Compound, Method, Remark, Smallest bond length between Mo of the adsorbate and Si of the surface [Å], Nearest-neighbor distance from adsorbate Mo to surface Mo [Å], Smallest bond length between I of the adsorbate and Si of the surface [Å], Smallest bond length between O of the adsorbate and Si of the surface [Å], Smallest bond length between O of the adsorbate and Mo of the surface [Å], Maximum Mo–I bond distance in the adsorbate [Å]
MoOI3 adsorbed on Si-terminated tetragonal MoSi2(112), rev-vdW-DF2, "some starts fell apart, so it may be short-lived", 2.51, 3.22, 2.62, 1.74, 2.44, 2.97